First-principles data

Crystal & Case & Method & Remark & Result \\
\hline
bare Ta(110) & ordered monolayer of the thiol C11H24S (R-SH → RS* + ½ H2, R = undecyl) & rev-vdW-DF2 & this kind of calculation missed its lab check & grafting density σ with minimum energy per molecule (σ = 3.72, 4.35 or 5.21) 3.72 molecules/nm² \\
bare Co(0001) & ordered monolayer of the carboxylic acid C12H22O2 (R-COOH → RCOO* + ½ H2, R = undec-10-enyl) & rev-vdW-DF2 & this kind of calculation missed its lab check & grafting density σ with minimum energy per molecule (σ = 3.81, 4.76 or 5.44) 4.76 molecules/nm² \\
bare CoSi2(111), ending in a Si-Co-Si trilayer & ordered monolayer of the amine C18H39N (R-NH2 → RNH2*, R = octadecyl) & r2SCAN+rVV10 on rev-vdW-DF2 geometries & this kind of calculation missed its lab check; at one density or more, not every molecule is bonded to the surface & grafting density σ with minimum energy per molecule (σ = 3.28, 4.1 or 5.47) 3.28 molecules/nm² \\
bare m-ZrO2(-111) surface & ordered monolayer of the sulfonic acid C4H10O3S (R-SO3H → RSO3* + H*, R = butyl, H* on a surface anion) & optB88-vdW on rev-vdW-DF2 geometries & this kind of calculation missed its lab check & optimal packing density in terms of energy per molecule, comparing 2.25 and 4.51 2.25 molecules/nm² \\
pristine (111) facet of Pt & ordered monolayer of the alcohol C18H38O (R-OH → RO* + ½ H2, R = octadecyl) & optB88-vdW on rev-vdW-DF2 geometries & this kind of calculation missed its lab check & grafting density σ with minimum energy per molecule (σ = 3.75, 4.28 or 5) 3.75 molecules/nm² \\
bare tetragonal SrTiO3(001), TiO2-ended & ordered monolayer of the sulfonic acid C4H10O3S (R-SO3H → RSO3* + H*, R = butyl, H* on a surface anion) & rev-vdW-DF2 & this kind of calculation missed its lab check & grafting density σ with minimum energy per molecule (σ = 2.2, 3.3 or 4.95) 3.30 molecules/nm² \\
pristine (111) facet of Au & ordered monolayer of the phosphonic acid C2H7O3P (R-PO(OH)2 → RPO3H* + ½ H2, R = ethyl) & rev-vdW-DF2 & this kind of calculation missed its lab check; without the herringbone reconstruction & grafting density σ with minimum energy per molecule (σ = 3.43, 3.92 or 4.58) 4.58 molecules/nm² \\
bare Ru(10-10) & ordered monolayer of the thiol C4H10S (R-SH → RS* + ½ H2, R = butyl) & BEEF-vdW on rev-vdW-DF2 geometries & this kind of calculation missed its lab check & optimal packing density in terms of energy per molecule, comparing 3.49 and 4.36 4.36 molecules/nm² \\